Calculated properties

formula	symmetry	system	method	result
TiSi3C4	No. 25	-0.5% biaxial strain in the (001) plane	r²SCAN	strain energy E_s 0.617 meV per atom; mean in-plane stress (negative in compression) -1.807 GPa
Si5C2Ge3	R3m	at 4 GPa	r²SCAN	(V − V_0)/V_0 -3.663 %